1. surface decomposition of CHCHCHC* to CHCHCC* + H* on the Si termination of CoSi2(111): harmonic transition-state theory on rev-vdW-DF2 (remark: this method missed its lab check on barriers) log10 of the rate constant of the forward reaction in s⁻¹ at 200 °C -1.3, log10 of the rate constant of the forward reaction in s⁻¹ at 300 °C 1.3, log10 of the rate constant of the forward reaction in s⁻¹ at 400 °C 3.1, 300 °C reverse rate constant per site at unit coverages, log10(k/s⁻¹) 5.2
2. MoN(CO)3_ads → MoN(CO)2_ads + CO_ads on Mo2N(001) (β phase, Mo/N surface termination): harmonic transition-state theory on RPBE//rev-vdW-DF2 (remark: no saddle, and the path may rise further) log10 of the rate constant of the forward reaction in s⁻¹ at 200 °C 7.8, log10 of the rate constant of the forward reaction in s⁻¹ at 300 °C 8.7, log10 of the rate constant of the forward reaction in s⁻¹ at 400 °C 9.3, 300 °C reverse rate constant per site at unit coverages, log10(k/s⁻¹) 5.8
3. the reaction CF3* → CF2* + F* on Rh(111): harmonic transition-state theory on optB88-vdW//rev-vdW-DF2 (remark: the same calculation in rev-vdW-DF2 missed its lab check on barriers) log10 of the rate constant of the forward reaction in s⁻¹ at 200 °C 9.3, log10 of the rate constant of the forward reaction in s⁻¹ at 300 °C 9.9, log10 of the rate constant of the forward reaction in s⁻¹ at 400 °C 10.4, 300 °C reverse rate constant per site at unit coverages, log10(k/s⁻¹) 8.8
4. the reaction BH2OC(CH3)(CHC(CH3)(O))* → acac* + BH2* on Mo(321), acac: acetylacetonate: harmonic transition-state theory on RPBE//rev-vdW-DF2 log10 of the rate constant of the forward reaction in s⁻¹ at 200 °C 7.7, log10 of the rate constant of the forward reaction in s⁻¹ at 300 °C 8.7, log10 of the rate constant of the forward reaction in s⁻¹ at 400 °C 9.3, 300 °C reverse rate constant per site at unit coverages, log10(k/s⁻¹) 2.0, log₁₀ of the surface reaction probability per collision from the gas phase at 300 °C 0.0